DFT results

| Crystal | Symmetry | System | Theory | Formation energy E_f [eV] |
|---|---|---|---|---|
| Ge₂Si | C222₁ | neutral native Ge interstitial, 24-atom supercell, Ge-rich conditions | PET-MAD-S 1.6 (machine-learned potential) | 2.0 |
| Cd₆SSe₂Te₃ | Pmm2 | neutral Te antisite on the Se site, 24-atom supercell, referenced to the pure elements | r2SCAN | 0.4 |
| Sc₄Ga₃Ge | Pmm2 | neutral Sc monovacancy (next to 5 Ga and 2 Ge), 32-atom supercell, referenced to the pure elements | r2SCAN | 3.1 |
| TiWP₂ | P3̄m1 | neutral Ti monovacancy, 36-atom supercell, referenced to the pure elements | PBEsol | 3.6 |